DFT results

Formula & Symmetry & System & Functional & Remark & Result & observed \\
\hline
Sn5S8Se2 & C2/m & - & DFT (LDA) & doubtful & direction-averaged hole mass mh (harmonic mean) 0.620 m_0 & - \\
AlGaNAs & P2221 & - & DFT (LDA) & - & electronic density of states near the Fermi level (within about 0.4 eV) 0.168 states/eV per atom & - \\
PtPdSn4 & P4/mmm & neutral Pd interstitial, 24-atom cell, from the pure elements & MACE-MPA-0 (machine-learned potential) & - & E_f 0.10 eV & - \\
AuLaSrSTe2 & Cmcm & (010) surface plane, 21.6 Å thick film & PBEsol+D3(BJ) & doubtful: it includes the strain energy of another functional's geometry & surface energy per unit area 0.97 J m⁻² & - \\
titanium monoboride & Pnma & Al_B, substituted fraction x = 1/16 & N12 & doubtful: it includes the strain energy of another functional's geometry & substitutional energy 3.25 eV & - \\
RuLaGe3 & I4mm & (100) surface plane, 6.6 Å thick film & DFT (r2SCAN) & - & calculated E_gap 0.00 eV & - \\
Al5BN3As3 & P3m1 & Si_As (site 3 of 3), substituted fraction x = 1/12 & DFT (LDA) & - & electronic density of states near the Fermi level (within about 0.4 eV) 0.134 states/eV per atom & - \\
Zr5Sc4 & I4/mmm & (110) surface plane, 20.2 Å thick film & mBEEF & doubtful: it includes the strain energy of another functional's geometry & surface energy per unit area 1.09 J m⁻² & - \\
CuSO3 & C2/m & F_O (2-fold site), substituted fraction x = 1/18 & r2SCAN+D4 & - & cell spin magnetic moment 1.059 Bohr magnetons; largest local spin magnetic moment μ_spin 0.602 Bohr magnetons & - \\
AuIrBa2Ge & P4/nmm & (110) surface plane, 6.5 Å thick film & DFT (LDA) & doubtful: it includes the strain energy of another functional's geometry & surface energy per unit area 0.87 J m⁻² & - \\
Pt3Ge2 & Cmcm & Ta_Ge (7-fold site), substituted fraction x = 1/12 & optPBE-vdW & - & electronic density of states near the Fermi level (within about 0.4 eV) 0.382 states/eV per atom & - \\
FeMnTa2 & Fm-3m & (110) surface plane, 6.4 Å thick film & DFT (r2SCAN) & - & surface energy per unit area 2.69 J m⁻² & - \\
Mg2SiGeP2As2 & C2 & - & DFT (r2SCAN) & - & direction-averaged hole mass mh (harmonic mean) 0.307 m_0; mixing energy relative to MgSiPAs and MgGePAs in the I212121 structure -0.515 meV atom⁻¹ & - \\
Ag3Sc2Mg2 & R-3m & (10-11) surface plane, 8.1 Å thick film & BLYP & - & electronic density of states near the Fermi level (within about 0.2 eV) 0.858 states/eV per atom & - \\
SiGe2N4 & P21/m & (010) surface plane, 7.6 Å thick film & HSE06@PBE & - & calculated minimum vertical band gap 2.260 eV & - \\
Al2In3P4As & C2 & (100) surface plane, 9.1 Å thick film & DFT (PBEsol) & - & CBM depth below vacuum 3.96 eV & - \\
Ni6Hf5Mg & Immm & - & TM & - & electronic density of states near the Fermi level (within about 0.4 eV) 0.742 states/eV per atom & - \\
VCa2N3 & Cmc21 & As_N (4-fold site), substituted fraction x = 1/18 & hybrid DFT (HSE06) & - & calculated largest Eg near the Fermi energy 2.829 eV; calculated energy separation between the highest filled and lowest empty states 2.829 eV & - \\
Ga5NPAs3 & Cm & - & DFT (r2SCAN) & doubtful: the gap is so narrow that the bands may be inverted & electron band mass 0.06 m_0 & - \\
cubic boron nitride & - & P_N, substituted fraction x = 1/27 & optB88-vdW & doubtful: it includes the strain energy of another functional's geometry & substitutional energy 7.29 eV & - \\
hexagonal YGaO3 & P63cm & - & hybrid DFT (HSE06) & - & lattice parameter along the a axis 6.052 angstrom; c-axis length 11.60 angstrom; ρ 5.597 g/cc; mean NN distance 1.987 angstrom; average bond length from Y to its 7 closest atoms 2.304 angstrom & a = 6.065, c = 11.615 Å (hexagonal) \\
AlIn4P2Sb3 & C2 & (100) surface plane, 19.5 Å thick film & DFT (r2SCAN) & - & mean NN distance 2.579 angstrom; film thickness t from the outermost nuclear positions 19.76 angstrom; minimum interatomic distance 2.387 angstrom & - \\
InZnAu14 & P4/mmm & H_i×, 32-atom cell, chemical potentials of the pure elements & hybrid DFT (HSE06) & doubtful: it includes the strain energy of another functional's geometry & E_f 0.91 eV & - \\
Ga6AsSb5 & C2 & Zn_Ga (next to 4 Sb), substituted fraction x = 1/24 & DFT (r2SCAN) & doubtful & substitutional energy 0.37 eV & - \\